Simulation summary

DFT (r2SCAN) run on SnGe (P63mc, no. 186) finished: cell length a = 4.318 Å, c lattice constant = 7.121 Å, ρ = 5.526 g/cm3, average nearest-neighbor distance ⟨d_NN⟩ = 2.649 Å
DFT (r2SCAN) run on half-Heusler TiNiSn (F-43m), at 7.5 GPa finished: cell length a = 5.812 Å, ρ = 7.622 g/cm3, average nearest-neighbor distance ⟨d_NN⟩ = 2.517 Å, distance from titanium to the closest atom in its first coordination shell = 2.517 Å, d_max from Ti to its first coordination shell = 2.517 Å, volume change = -4.806 %; vs lab value: TiNiSn (AgAsMg type, F-43m) at ambient pressure: density = 7.14 g/cm³ (powder, X-ray density); TiNiSn (half-Heusler, F-43m) at ambient pressure: a = 5.94 Å